DFT results

* bare Ir(111), Zr atom (bonded to 4 Cl, and to 2 Ir of the surface) of intact adsorbed ZrCl4, coverage 0.98 per nm²: r²SCAN ΔSCF on r²SCAN+rVV10 geometries (remark: not checked against measurements; less sure for a transition metal in a compound) XPS chemical shift of Zr 3d5/2 vs. Zr bonded to 4 Cl in ZrCl4(g) (adsorbate-free surface work function added) -3.33 eV, initial-state Zr 3d5/2 CLS vs Zr bonded to 4 Cl in ZrCl4(g), after adding Φ of the adsorbate-free surface -0.44 eV, core-hole screening part of ΔEB(Zr 3d5/2) relative to Zr coordinated by 4 Cl in ZrCl4(g), with the adsorbate-free work function Φ added -2.89 eV
* otherwise H-covered Si(001)-2×1, band of the Sb-H stretch of SbH2 bonded to Ge (2 modes per cell) at the reacting site after the step SbH3(g) → SbH2* + H* (at the two atoms of one dimer (bare Ge and bare Ge)), 2.4 nm² cell: rev-vdW-DF2 (remark: the product may have lower forms) mean length of the bonds involved in the stretch 1.741 angstrom
* cluster of 5 Ru atoms on the bare TiN(100) surface, unreacted with the surface: RPBE (remark: the same calculation in r2SCAN+rVV10 missed its lab check) energy of the heaped or upright form less the flat-lying form -0.99 eV
* bulk LaF3 (P-3c1), etch reaction LaF3(s) + DME(g) → LaF3(DME)(g) (DME = 1,2-dimethoxyethane): HSE06-D3(BJ)//r²SCAN+rVV10 (remark: only r2SCAN+rVV10 has a lab check's verdict) energy of the overall reaction per atom removed 2.98 eV
* O-site vacancy in amorphous quaternary In–Ga–Zn–O, In:Ga:Zn = 1:4:1, 174-atom sample no. 7, Fermi level at the conduction band minimum, against ½O2: HSE06 (remark: a learned potential made the glass; not checked against measurements) E_f + Em (lowest formation energy, long-range migration barrier), q = +2 4.61 eV
* amorphous phase of In-Ga-Zn-O with 5:1:3 cation stoichiometry, In atom (bonded to 5 O; 3.59 Å from the defect) at an O vacancy holding two H (charge 0; as two H on metals; the missing O was bonded to 3 In and 1 Zn; nearest metals In at 2.0 Å, In at 2.5 Å, Zn at 2.5 Å, In at 2.7 Å and In at 2.8 Å): r2SCAN (remark: such values missed their lab check, which had only other elements; a learned potential made the glass; includes a lasting rearrangement of the glass) ¹¹⁵In C_Q -74 MHz, η (EFG) 0.79
* dried amorphous SiO2 surface with strained, exposed Si and a free OH density of 1.4 nm⁻², surface Si atom (bonded to 3 O, and to O of the adsorbate; 1.1 Å below the adsorbate-free surface's top heavy atom) beside reacted CF3COOH (split into C2F3O2 (on Si) and H (on O)), coverage 0.69 per nm²: PBEsol ΔSCF on r²SCAN+rVV10 geometries (remark: its lab check passed, but had no case like this; one small patch, and a learned potential made the glass; the surface is metastable, as it has a lower form; other products may be lower) Si 2p3/2 binding energy (referenced to the vacuum level of the adsorbate-free surface, calibrated to one measured line) 109.53 eV, Si 2p3/2 relative binding energy (substrate line set to zero) 0.96 eV
* Ta single atom + V_Se(top) + V_Se(bottom), nearest pair, in free-standing 1T-PtSe2 monolayer, where it lands: r²SCAN+rVV10 (remark: this method missed its lab check) out-of-plane distance from the center plane of the sheet 0.53 angstrom